Task: estimate the r²SCAN+rVV10 result for BeIn₆F₈ (F-43m).
Answer: volume 20.5 Å³/atom